First-principles data

tungsten (W) in #229, Ar_W at the 1/2⟨111⟩ edge dislocation, 1/2⟨111⟩(110) slip system, dislocation line along ⟨112⟩, one defect every 7.7 Å along the dislocation by PBEsol => shortest interatomic distance to Ar at the core 2.60 Å, Löwdin atomic charge of Ar at the dislocation core 0.37 e, lowest-energy site to core center distance 1.6 Å, excess Voronoi volume of its most stable site in the clean dislocation core 16.7 %